Simulation summary

r2SCAN run on Ir7Lu (space group Fm-3m, No. 225) finished: B0 = 310 GPa
r2SCAN run on NbZr7N8 (space group Fm-3m, No. 225) finished: crystallographic density Dx = 7.37 g/cm³, E_hull (compound itself excluded from the hull) = 41 meV/atom, cohesive energy of the solid = 7.12 eV/atom, total density of states (TDOS) at EF = 0.34 per eV per atom
LDA run on Pt7Mg12Sr2 (space group P-6, No. 174), compare: mixture finished: LDA-calculated energy gap = 0.00 eV
r2SCAN run on CdPtCa(2 1 0) surface (space group Pnma, No. 62) finished: E_vac − EF = 3.50 eV
r2SCAN+rVV10 run on NbZr3C4 (space group R-3m, No. 166) finished: atomic volume = 12.5 Å³ per atom
the study of adsorption in HSE06+D4 (starting from r2SCAN's structures) run on Al2SiTe(1 1 0) surface (space group I-42d, No. 122) finished: ΔE_ads of H (HSE06-D4) = -0.18 eV
r2SCAN run on Sc2GeTe4 (space group R-3m) finished: crystallographic density Dx = 5.31 g/cm³, E_hull (compound itself excluded from the hull) = 79 meV/atom, cohesive energy of the solid = 3.97 eV/atom
r2SCAN run on ReIn8Mg7F40 (space group P-1, No. 2) (remark: the magnetic order is undecided) finished: maximum local magnetic moment = 1.02 μB, saturation magnetisation μ_0M_s = 0.03 T, modulus of the electron spin polarization P(EF) = 18 %, E(lowest non-FM order) − E(FM) = 0.0 meV per magnetic atom